First-principles data

Compound, Symmetry, Functional, Remark, Highest phonon wavenumber at q = 0 (without LO–TO splitting) [cm-1]
vanadium carbide V3C, Pnma, PET-OMat-S (machine-learned potential), without LO-TO splitting, 592